According to r2SCAN+rVV10, trigonal Cs2F6Ti in P-3m1, #164 has a highest Γ-point phonon frequency without LO–TO splitting of 594 1/cm, a phonon frequency ω of the strongest Raman-active mode with 120 < ω < 400 cm⁻¹ of 281 1/cm, a Raman efficiency of the most intense line between 120 and 400 cm⁻¹ of 37.4 10⁻⁹ per cm and steradian, a total Raman efficiency S_tot in the 120–400 cm⁻¹ window without LO lines of 49.2 10⁻⁹ per cm and steradian and an area of the dominant Raman band in the 120–400 cm⁻¹ window normalised to the whole-spectrum area of 30 %.